When a single gas-phase pair of neutral P and V atoms (lowest electronic state found, relative to the separate atoms) is calculated with scalar-relativistic ωB97M-V (remark: not checked against measurements), the interaction energy (1 Å apart) is 65.70 eV, the interaction energy (1.1 Å apart) is 40.55 eV, the interaction energy (1.2 Å apart) is 25.50 eV, the interaction energy (1.3 Å apart) is 15.91 eV, the interaction energy (1.4 Å apart) is 9.287 eV and the interaction energy (1.5 Å apart) is 4.717 eV.
When a freestanding (100) thin film (t = 1.14 nm) of Rh [Fm-3m] (6 atomic layers, with 6.9 N atoms/nm² adsorbed in an ordered layer on the top face, 300 K, current along [001]) is calculated with PBEsol on rescaled r2SCAN geometries (remark: not checked against measurements), the ballistic conductance per width is 23.1 G₀/nm, the ballistic conductance per cross-sectional area is 1.58 ×10¹⁵ S/m², the ratio to the bulk's ballistic conductance per area is 0.660, the ratio to the bulk's conductivity (at the same constant relaxation time) is 0.384 and the ratio to the clean film's ballistic conductance (along the same crystal direction) is 0.820.